Crystal & Space group & Case & Theory & Remark & Formation energy [eV] \\
\hline
Sn2Si2Ge3 & P1 & neutral Ge vacancy (site 5 of 6), 42-atom cell, from the pure elements & LDA & doubtful: it includes the strain energy of another functional's geometry & 2.52 \\
rhombohedral Cd7 S4 Se3 & R3m, no. 160 & neutral missing Cd atom (site 3 of 7), 42-atom cell, from the pure elements & GAM & doubtful: it includes the strain energy of another functional's geometry & 3.41 \\
In3Al3PAs5 & R3 & neutral Al interstitial, 24-atom cell, from the pure elements & PBEsol & - & 2.12 \\
Y2Zn6Ge3 & P31m & neutral Ge interstitial, 33-atom cell, from the pure elements & r2SCAN & - & 2.95 \\
ScCu2InO4 & R-3m & neutral Cu-on-Sc antisite, 32-atom cell, from the pure elements & MACE-MPA-0 (machine-learned potential) & - & 7.92 \\
trigonal C2 Hf5 N4 V1 & P3m1, no. 156 & neutral antisite Hf on the vanadium sublattice, 48-atom cell, from the pure elements & r2SCAN & doubtful: the cells may differ in a second way, such as a distortion that only some of them made, so their differences needn't come from the stated change & -1.64 \\
cubic Ge2 Ni1 & Fm-3m, no. 225 & neutral missing Ge atom, 24-atom cell, Ge-rich & r2SCAN & - & 0.69 \\
tetragonal Al2 Fe1 Ir2 Pd1 Ti2 & P-4m2, no. 115 & neutral antisite Ti on the Ir sublattice (14-fold site), 32-atom cell, from the pure elements & MACE-MPA-0 (machine-learned potential) & - & 1.87 \\